Relaxed structures from a DFT study of N on O's site next to a vacancy of In in In2O3 (Ia-3)

They can include metastable forms and reference structures, such as a clean host or a free molecule. Learned potentials proposed many of the starting structures, and made any amorphous part.

A periodic cell (In63NO95, charge +2), relaxed in HSE06:
159
Lattice="0 -10.157 -10.157 0 -10.157 10.157 -10.157 0 10.157" pbc="T T T"
In -2.213 -10.138 -7.6
In -0.009 -7.599 -7.271
O -0.981 -11.571 -6.296
O -1.379 -8.838 -6.01
In -2.543 -12.507 -5.159
In -5.038 -10.153 -5.101
In -0.01 -15.187 -5.043
O -1.554 -13.97 -4.134
O -3.62 -8.834 -4.092
O -0.968 -6.478 -3.754
O -3.826 -11.581 -3.691
In -2.233 -15.247 -2.626
In -2.195 -5.072 -2.549
In -2.999 -10.09 -2.438
In -5.037 -12.698 -2.194
In -0.001 -7.619 -2.246
N -0.346 -12.426 -1.857
O -1.325 -9.294 -1.522
O -3.596 -14.205 -1.365
O -0.623 -13.558 -1.434
O -6.408 -11.14 -1.44
O -4.139 -8.693 -1.309
O -0.966 -3.671 -1.343
O -1.419 -16.445 -0.992
O -1.411 -6.476 -0.998
O -3.71 -11.47 -0.916
In -7.619 -12.367 -0.009
In -10.152 -10.141 0.014
In -5.134 -10.143 0.033
In -2.569 -7.934 0.01
In -5.07 -5.091 -0.016
In -2.548 -2.88 0.002
In -0.03 -10.047 0.081
In -2.696 -12.966 0.161
O -3.647 -16.569 0.963
O -1.418 -11.474 0.952
O -6.511 -8.814 0.983
O -3.666 -6.417 0.968
O -1.431 -1.339 1.022
O -1.366 -14.235 1.315
O -6.061 -11.599 1.35
O -1.014 -8.688 1.339
O -4.118 -3.657 1.324
O -0.991 -18.873 1.352
O -4.169 -13.836 1.397
O -8.827 -11.136 1.434
O -3.744 -9.185 1.421
O -6.419 -6.051 1.42
O -1.347 -4.113 1.404
In -0.001 -12.69 2.19
In -5.087 -7.614 2.203
In -0.001 -2.553 2.184
In -7.255 -10.182 2.538
In -2.878 -5.1 2.518
In -2.893 -15.244 2.551
In -2.225 -10.137 2.572
In -5.137 -12.714 2.946
In 0.001 -7.587 2.9
In -5.086 -2.557 2.871
O -1.334 -16.19 3.633
O -8.766 -9.123 3.577
O -4.092 -16.673 3.735
O -6.445 -14.275 3.683
O -9.216 -13.8 3.698
O -0.98 -11.572 3.712
O -3.749 -11.142 3.66
O -6.038 -8.742 3.737
O -4.11 -6.513 3.731
O -1.347 -6.041 3.662
O -6.44 -4.1 3.669
O -3.721 -1.005 3.67
O -3.709 -3.778 4.042
O -3.648 -13.9 4.112
O -6.525 -11.507 4.135
O -1.412 -8.815 4.096
O -8.742 -6.4 4.116
In -9.978 -10.15 4.942
In -7.581 -7.915 5.047
In -2.524 -17.423 5.08
In -5.087 -15.236 5.08
In -7.696 -13.042 5.15
In -2.544 -12.35 5.087
In -5.075 -10.16 5.079
In -2.539 -7.278 5.064
In -5.093 -5.093 5.061
In -7.612 -2.867 5.088
O -6.465 -16.621 6.025
O -8.713 -11.38 6.029
O -3.647 -8.812 6.046
O -6.508 -6.39 6.05
O -1.408 -13.877 6.051
O -8.707 -14.424 6.373
O -6.014 -13.816 6.433
O -4.108 -11.561 6.435
O -9.188 -8.695 6.361
O -0.992 -6.532 6.419
O -5.991 -3.61 6.416
O -6.377 -19.386 6.485
O -3.722 -16.219 6.494
O -1.341 -11.115 6.502
O -6.397 -9.144 6.489
O -3.779 -6.057 6.495
O -8.787 -4.094 6.508
In -5.09 -17.759 7.252
In -5.069 -7.612 7.271
In -7.937 -10.128 7.511
In -7.281 -15.25 7.587
In -2.879 -10.141 7.615
In -7.261 -5.07 7.619
In -10.139 -17.758 7.941
In -5.079 -12.709 7.953
O -3.721 -14.265 8.733
O -1.346 -9.133 8.75
O -8.802 -6.098 8.716
O -6.058 -16.657 8.798
O -8.818 -16.208 8.766
O -9.456 -11.932 8.766
O -6.577 -11.167 8.757
O -4.113 -8.733 8.817
O -6.041 -6.498 8.811
O -9.187 -1.411 8.824
O -8.767 -8.917 9.133
O -8.733 -18.97 9.178
O -6.481 -13.914 9.192
O -3.702 -11.494 9.19
O -6.444 -3.739 9.175
In -7.599 -17.439 10.147
In -5.096 -10.141 10.143
In -2.538 -7.934 10.148
In -7.624 -7.287 10.144
In -10.153 -5.096 10.145
In -10.106 -15.313 10.229
In -7.521 -12.443 10.243
In -5.08 -5.099 10.161
O -6.522 -8.823 11.104
O -8.727 -3.756 11.097
O -8.737 -13.912 11.157
O -9.159 -16.684 11.526
O -6.038 -11.566 11.518
O -8.807 -11.142 11.455
O -9.19 -6.526 11.47
O -3.748 -9.179 11.581
O -6.424 -6.064 11.575
In -5.084 -7.614 12.35
In -7.945 -15.25 12.725
In -7.271 -10.153 12.69
In -7.967 -5.081 12.706
O -8.82 -9.218 13.777
O -9.193 -13.794 13.888
O -6.039 -8.75 13.877
O -8.741 -6.44 14.236
O -6.472 -11.499 14.271
In -10.149 -15.209 15.239
In -10.153 -10.156 15.233
In -7.611 -7.964 15.211
O -8.74 -11.497 16.206
O -9.157 -8.733 16.564
In -10.155 -12.688 17.44
In -7.953 -10.158 17.765

A periodic cell (In63NO95, charge +1, net moment 1 μB), relaxed in HSE06:
159
Lattice="0 -10.157 -10.157 0 -10.157 10.157 -10.157 0 10.157" pbc="T T T"
In -2.187 -10.16 -7.585
In -0.001 -7.663 -7.226
O -0.95 -11.58 -6.428
O -1.415 -8.79 -6.052
In -0.022 -15.179 -5.018
In -2.472 -12.358 -4.981
O -1.543 -14.006 -4.059
O -3.7 -8.777 -4.124
O -1.472 -10.95 -3.76
O -0.976 -6.491 -3.76
O -4.155 -11.572 -3.708
In -2.265 -15.297 -2.63
In -2.899 -10.124 -2.559
In -2.191 -5.07 -2.548
In -5.089 -12.676 -2.2
In -0.017 -7.615 -2.221
O -0.316 -12.967 -1.756
O -3.57 -14.202 -1.366
O -6.445 -11.129 -1.401
O -1.335 -9.179 -1.377
O -4.112 -8.726 -1.346
O -0.961 -3.663 -1.346
O -1.42 -16.446 -0.99
O -1.417 -6.425 -0.985
O -3.703 -11.46 -0.945
In -0.003 -20.305 0.001
In -7.617 -12.355 0.009
In -5.116 -10.133 0.009
In -2.573 -7.935 -0.007
In -5.043 -5.102 0.006
In -2.538 -2.88 0.008
In -0.046 -9.996 0.11
In -2.732 -12.924 0.153
O -1.405 -11.471 0.941
O -3.644 -16.568 0.955
O -6.508 -8.82 0.995
O -3.652 -6.417 0.992
O -1.432 -1.329 0.959
O -1.362 -14.222 1.229
O -0.971 -18.871 1.331
O -4.165 -13.832 1.399
O -6.051 -11.584 1.368
O -8.816 -11.124 1.412
O -3.743 -9.183 1.424
O -1.018 -8.674 1.397
O -6.415 -6.053 1.423
O -1.34 -4.108 1.414
O -4.108 -3.651 1.357
In 0 -12.696 2.161
In -5.08 -7.618 2.214
In 0.001 -2.538 2.198
In -2.895 -15.24 2.54
In -7.291 -10.18 2.569
In -2.226 -10.127 2.579
In -2.87 -5.056 2.566
In 0 -7.579 2.921
In -5.02 -2.528 2.939
In -5.148 -12.708 2.95
O -1.327 -16.159 3.604
O -4.099 -16.651 3.722
O -6.439 -14.273 3.697
O -9.201 -13.808 3.727
O -0.976 -11.586 3.692
O -3.746 -11.139 3.661
O -8.814 -9.213 3.702
O -6.051 -8.743 3.74
O -4.11 -6.496 3.739
O -1.347 -6.039 3.682
O -6.421 -4.099 3.662
O -3.72 -0.963 3.691
O -3.648 -13.89 4.102
O -1.416 -8.825 4.116
O -8.744 -6.417 4.119
O -3.65 -3.724 4.133
O -6.533 -11.511 4.156
In -2.545 -17.428 5.068
In -5.082 -15.233 5.087
In -0.006 -15.224 5.069
In -2.544 -12.354 5.081
In -5.076 -10.165 5.075
In -7.613 -7.949 5.067
In -2.545 -7.289 5.062
In -5.083 -5.071 5.073
In -7.615 -2.883 5.08
In -5.077 -0.005 5.083
In -7.694 -13.043 5.19
In -10.143 -10.22 5.159
O -6.46 -16.617 6.034
O -1.412 -13.879 6.042
O -3.647 -8.822 6.042
O -6.512 -6.415 6.043
O -8.662 -11.437 6.198
O -8.696 -14.457 6.396
O -4.107 -11.57 6.431
O -9.152 -8.679 6.43
O -1.004 -6.569 6.423
O -6.05 -3.667 6.433
O -6.437 -19.363 6.493
O -3.721 -16.189 6.493
O -6.007 -13.821 6.452
O -1.346 -11.122 6.492
O -6.364 -9.157 6.497
O -3.796 -6.081 6.497
O -8.811 -4.113 6.492
In -5.08 -17.776 7.252
In 0 -12.696 7.276
In -5.077 -7.617 7.27
In -7.262 -15.269 7.601
In -7.885 -10.084 7.552
In -2.88 -10.144 7.609
In -7.274 -5.09 7.608
In -10.138 -17.772 7.934
In -5.065 -12.714 7.958
N -9.62 -12.215 8.463
O -1.354 -9.128 8.735
O -8.801 -6.1 8.733
O -6.048 -16.667 8.81
O -8.824 -16.209 8.787
O -3.712 -14.263 8.752
O -6.56 -11.177 8.794
O -4.112 -8.733 8.817
O -6.041 -6.499 8.817
O -9.195 -1.414 8.81
O -8.74 -18.964 9.171
O -6.455 -13.93 9.208
O -3.703 -11.495 9.183
O -8.735 -8.929 9.175
O -6.443 -3.738 9.185
In -7.585 -17.458 10.151
In -5.074 -10.14 10.16
In -2.537 -7.953 10.162
In -7.618 -7.277 10.164
In -10.154 -5.084 10.159
In -5.078 -5.096 10.159
In -10.113 -15.403 10.283
In -7.435 -12.464 10.292
O -8.755 -13.925 11.099
O -6.51 -8.823 11.112
O -8.722 -3.748 11.115
O -8.799 -11.171 11.384
O -9.185 -6.518 11.486
O -9.139 -16.726 11.561
O -6 -11.563 11.55
O -3.735 -9.176 11.585
O -6.419 -6.057 11.585
In -5.079 -7.619 12.361
In -7.933 -15.268 12.737
In -7.264 -10.153 12.692
In -7.968 -5.074 12.728
O -9.187 -13.81 13.85
O -8.832 -9.235 13.759
O -6.06 -8.742 13.879
O -6.512 -11.503 14.255
O -8.743 -6.447 14.254
In -10.153 -10.169 15.225
In -7.614 -7.965 15.223
O -8.747 -11.514 16.197
O -9.18 -8.746 16.553
In -7.967 -10.165 17.765

A periodic cell (In63NO95, net moment 2 μB), relaxed in HSE06:
159
Lattice="0 -10.157 -10.157 0 -10.157 10.157 -10.157 0 10.157" pbc="T T T"
In -2.215 -10.139 -7.606
In -0.006 -7.591 -7.285
O -0.983 -11.577 -6.316
O -1.387 -8.841 -6.024
In -2.542 -12.503 -5.162
In -0.004 -15.194 -5.055
In -5.036 -10.16 -5.1
O -1.558 -13.993 -4.177
O -3.619 -8.841 -4.093
O -3.843 -11.59 -3.704
O -0.965 -6.481 -3.744
In -2.199 -15.207 -2.613
In -2.196 -5.075 -2.545
In -2.969 -10.115 -2.445
In -5.035 -12.703 -2.191
In 0 -7.624 -2.232
N -0.384 -12.377 -1.918
O -1.338 -9.259 -1.507
O -3.64 -14.232 -1.389
O -6.406 -11.139 -1.44
O -0.796 -13.494 -1.266
O -4.131 -8.709 -1.314
O -0.968 -3.664 -1.341
O -1.416 -16.445 -0.991
O -1.413 -6.46 -0.989
O -3.696 -11.483 -0.923
In -5.07 -15.244 0.003
In -7.618 -12.364 -0.011
In -5.116 -10.152 0.029
In -0.033 -10.128 0.042
In -2.552 -7.947 0.01
In -2.548 -2.88 0
In -2.593 -12.997 0.084
O -3.646 -16.57 0.966
O -1.442 -11.474 1.01
O -6.509 -8.816 0.979
O -3.664 -6.422 0.963
O -1.43 -1.336 1.011
O -0.988 -18.872 1.345
O -6.06 -11.598 1.342
O -0.993 -8.713 1.327
O -4.117 -3.662 1.318
O -1.344 -14.256 1.385
O -4.129 -13.822 1.368
O -8.826 -11.133 1.431
O -3.743 -9.183 1.427
O -6.419 -6.053 1.422
O -1.348 -4.111 1.404
In -0.005 -12.689 2.21
In -5.086 -7.618 2.202
In -0.001 -2.551 2.181
In -2.881 -15.236 2.548
In -7.254 -10.181 2.538
In -2.877 -5.105 2.516
In -2.218 -10.143 2.572
In -5.109 -12.714 2.919
In -5.098 -2.56 2.857
O -8.774 -9.127 3.575
O -1.343 -6.053 3.649
O -4.091 -16.67 3.733
O -1.335 -16.201 3.651
O -6.43 -14.276 3.667
O -9.207 -13.805 3.686
O -0.973 -11.575 3.747
O -3.746 -11.136 3.668
O -6.043 -8.741 3.741
O -4.108 -6.517 3.732
O -6.439 -4.108 3.669
O -3.727 -1.008 3.655
O -3.713 -3.776 4.033
O -3.644 -13.898 4.112
O -6.507 -11.516 4.115
O -1.413 -8.815 4.101
O -8.738 -6.406 4.115
In -9.995 -10.156 4.947
In -2.522 -17.431 5.081
In -5.081 -15.236 5.075
In -7.685 -13.046 5.135
In -2.544 -12.348 5.092
In -5.088 -10.165 5.087
In -7.592 -7.931 5.062
In -2.534 -7.273 5.074
In -5.084 -5.094 5.067
In -7.611 -2.872 5.089
O -6.456 -16.625 6.025
O -8.679 -11.375 5.982
O -3.653 -8.813 6.047
O -1.41 -13.879 6.055
O -6.507 -6.396 6.05
O -8.684 -14.447 6.342
O -6.003 -13.816 6.427
O -4.108 -11.563 6.439
O -9.204 -8.708 6.367
O -0.982 -6.529 6.417
O -5.996 -3.616 6.416
O -6.379 -19.386 6.484
O -3.72 -16.222 6.495
O -1.341 -11.114 6.517
O -6.415 -9.158 6.504
O -3.761 -6.054 6.5
O -8.79 -4.096 6.514
In -5.082 -17.769 7.257
In -5.072 -7.614 7.271
In -7.981 -10.171 7.534
In -7.274 -15.249 7.583
In -2.883 -10.14 7.62
In -7.26 -5.072 7.622
In -10.14 -17.747 7.948
In -5.087 -12.706 7.959
O -3.726 -14.265 8.731
O -6.554 -11.161 8.75
O -1.346 -9.13 8.746
O -8.804 -6.09 8.716
O -6.056 -16.661 8.8
O -8.812 -16.2 8.757
O -4.113 -8.733 8.819
O -6.041 -6.498 8.813
O -9.187 -1.408 8.823
O -9.48 -11.813 8.875
O -8.761 -8.905 9.141
O -8.732 -18.966 9.181
O -6.496 -13.91 9.188
O -3.697 -11.494 9.191
O -6.458 -3.738 9.176
In -5.078 -15.245 10.14
In -5.102 -10.148 10.147
In -2.535 -7.924 10.144
In -7.625 -7.296 10.138
In -10.152 -5.094 10.145
In -10.153 -20.295 10.168
In -7.61 -17.431 10.154
In -10.109 -15.235 10.181
In -7.592 -12.415 10.194
O -6.518 -8.822 11.111
O -8.729 -3.751 11.093
O -8.726 -13.903 11.168
O -9.175 -16.657 11.506
O -6.054 -11.578 11.499
O -8.808 -11.139 11.523
O -9.185 -6.521 11.468
O -3.747 -9.178 11.576
O -6.42 -6.062 11.569
In -5.082 -7.614 12.348
In -7.953 -15.246 12.718
In -7.273 -10.162 12.693
In -7.962 -5.082 12.699
In -10.153 -7.603 13.042
O -8.815 -9.212 13.797
O -9.19 -13.799 13.903
O -6.035 -8.753 13.877
O -8.736 -6.445 14.226
O -6.473 -11.504 14.273
In -10.149 -15.217 15.243
In -10.153 -10.152 15.242
In -7.609 -7.963 15.212
O -8.736 -11.497 16.211
O -9.157 -8.73 16.574
In -10.155 -12.687 17.44
In -7.95 -10.154 17.768
